Compound & Symmetry & System & Functional & Remark & Result \\
\hline
(01-13)-oriented 1T-CoTe2 surface & - & Te termination above Co & r²SCAN+rVV10 & - & outer atoms move out from slab middle (Te) 0.02 Å \\
AgAl(S0.896Se0.104)2 & I-42d, tetragonal & chemically disordered alloy & r2SCAN & - & volume 21.6 Å³ per atom \\
SrCu3O4 & P4/mmm & (001) surface, ending in Cu3O4 over Sr & r2SCAN & - & work function 4.88 eV \\
Sr2PdIrO6 (strontium palladium iridium oxide) & C2/m, monoclinic & (3 1 -1) slab, O termination above O, O and Sr2PdIr, from the bulk band edges & r2SCAN & - & electron affinity 4.62 eV \\
SrCu2O2 & I41/amd & Cu migration by the interstitial mechanism, charge: 1, path: the easiest & r²SCAN on a learned potential's paths & - & migration barrier 0.08 eV \\
Sc3InS6 (scandium indium sulfide) & R3, rhombohedral & Sn on the In site & r²SCAN with HSE06 band edges & - & transition level above valence band (+1/0) 1.59 eV; transition level below conduction band (+1/0) 0.81 eV; transition level above valence band (0/-1) 1.63 eV; transition level below conduction band (0/-1) 0.77 eV \\
Zr-Rh-Sn compound ZrRhSn & P-62c, hexagonal & (0001) slab, Rh termination above 3 Sn & r2SCAN & - & work function 4.60 eV \\
orthorhombic perovskite LaTmO3 & - & La self-interstitial & r²SCAN with HSE06 band edges & further charges may be stable; 4f levels left out & transition level above valence band (-1/-3) 5.65 eV; transition level below conduction band (-1/-3) 0.80 eV \\
β-Si3N4 & - & diffusion of interstitial H, charge state +1 & RPA+ on r²SCAN's orbitals & this method missed its lab check & migration barrier (along [0 0 1]) 1.25 eV \\
(0 0 1)-oriented Sr3Cu2Sc2O5S2 surface & I4/mmm, tetragonal & half a layer of Cu termination above S & r2SCAN & - & surface energy 0.75 J/m² \\
K2Sn(NH2)6 & R-3 & Eu on K's site & r²SCAN with HSE06 band edges & further charges may be stable & emission width at 300 K (electron capture at charge +2) 0.49 eV \\
polar orthorhombic ZrO2 & - & W on the Zr site & DD-RSH-CAM & further charges may be stable & emission width at 300 K (hole capture at charge +1) 0.72 eV \\
(1 1 0)-oriented β-MnB4O7 surface & - & B termination above O & r²SCAN+U & - & outer atoms move out from slab middle (B) -0.36 Å \\
β-HgS & - & La on the Hg site, Δμ at the growth limit of lowest defect ΔHf & r²SCAN+rVV10 with HSE06 band edges & - & formation energy with Fermi level at valence band top (charge +1) 0.49 eV; formation energy with Fermi level at valence band top (charge 0) 0.88 eV \\
polar orthorhombic HfO2 & Pca21, orthorhombic & Al on the Hf site paired with La on the Hf site & HSE06 & the host may rearrange around Al_Hf–La_Hf(0) & metastable transition level above valence band (0/-1) 1.86 eV; metastable transition level below conduction band (0/-1) 4.23 eV \\
Sr3CaO4 (strontium calcium oxide) & Cmmm, orthorhombic & La on the Sr site, Wyck. 4f, x/a = 0.25, y/b = 0.25, z/c = 0.5 & r²SCAN with HSE06 band edges & - & transition level above valence band (+1/0) 4.79 eV; transition level below conduction band (+1/0) 0.02 eV \\
tungstenite (WS2) & P63/mmc, hexagonal & sulfur divacancy & HSE06 & - & binding energy (positive if they attract) (Fermi level at the valence band's top) 0.19 eV; binding energy (positive if they attract) (Fermi level at mid-gap) 0.19 eV; binding energy (positive if they attract) (between neutral defects) 0.19 eV \\
Cu2HfTe2S & C2/m, monoclinic & Nb on the Hf site, Δμ at the growth limit of lowest defect ΔHf & r²SCAN with HSE06 band edges & - & formation energy with Fermi level in mid gap 1.10 eV \\
cubic HfV2O7 & Pa-3, cubic & Mo on the vanadium site & DD-RSH-CAM & further charges may be stable & transition level above valence band (+1/0) 3.76 eV; transition level below conduction band (+1/0) 2.32 eV \\
Sc2S3 (scandium sulfide) & C2/m, monoclinic & (1 3 1) slab, Sc2S3 termination above Sc2S3, from the bulk band edges & r2SCAN & - & ionization energy 5.75 eV \\
bulk 2H-WSe2 & - & diffusion of interstitial Pt, charge state 0 & r2SCAN & - & migration barrier (within the (0 0 1) plane) 1.16 eV \\
SrCaO2 (strontium calcium oxide) & I41/amd, tetragonal & La on the Sr site, Δμ at the growth limit of lowest defect ΔHf & r²SCAN with HSE06 band edges & further charges may be stable & formation energy with Fermi level in mid gap -1.56 eV \\
La2N2Te & C2/c & neutral La vacancy, La-rich & r2SCAN & - & unrelaxed formation energy 6.10 eV; change of net moment 1 μB \\
(1 1 2)-oriented SrGa2(P2O7)2 surface & P-1, triclinic & O termination above half a layer of O and O & r2SCAN & - & surface energy 0.82 J/m² \\
columbite MgNb2O6 & - & Nb antisite on the Mg site & r²SCAN with HSE06 band edges & further charges may be stable & unpaired electrons (charge +3) 0.00; unpaired electrons (charge +2) 1; unpaired electrons (charge +1) 2; unpaired electrons (charge 0) 3; unpaired electrons (charge -1) 2; unpaired electrons (charge -3) 2 \\
Cu2ZnSnSe3S & P1, triclinic & F on the Se site, Wyckoff position 1a at (0.16, 0.64, 0.78), chemical potentials most favourable to the defect & r²SCAN with HSE06 band edges & further charges may be stable & formation energy with Fermi level in mid gap 1.27 eV \\
CsAu2F7 (cesium gold fluoride) & C2/c, monoclinic & S on the F site, 4e site (0, 0.68, 0.25) & r²SCAN with HSE06 band edges & - & unpaired electrons (charge +1) 0.00; unpaired electrons (charge 0) 1; unpaired electrons (charge -1) 0.00 \\
HfTi2Pt4Sb4 (hafnium titanium platinum antimonide) & I-42m, tetragonal & (0 0 1) slab, half a layer of HfSb2 termination above 2 Pt, from the bulk band edges & HSE06 & - & ionization energy 4.75 eV \\
YSc3O6 (yttrium scandium oxide) & P21/m, monoclinic & N on the O site, 2e site (0.92, 0.25, 0.59) & HSE06 & further charges may be stable & transition level above valence band (+3/+2) 0.26 eV; transition level below conduction band (+3/+2) 4.01 eV; transition level above valence band (+2/+1) 1.00 eV; transition level below conduction band (+2/+1) 3.27 eV; transition level above valence band (+1/-1) 1.87 eV; transition level below conduction band (+1/-1) 2.40 eV \\
Ce-Mg-Ni compound CeMgNi4 & F-43m, cubic & neutral vacant Mg site, under magnesium-rich conditions & r2SCAN & - & unrelaxed formation energy 1.69 eV; change of net moment 0.0 μB \\
(0 0 1)-oriented C7H3AgN2O6 surface & P21/c, monoclinic & O termination above Ag, from the bulk band edges & HSE06 & - & electron affinity 4.62 eV \\
CdZnSe2 (cadmium zinc selenide) & I-42d, tetragonal & In on the Cd site, Δμ at the growth limit of lowest defect ΔHf & r²SCAN+rVV10 with HSE06 band edges & - & formation energy with Fermi level in mid gap -0.21 eV \\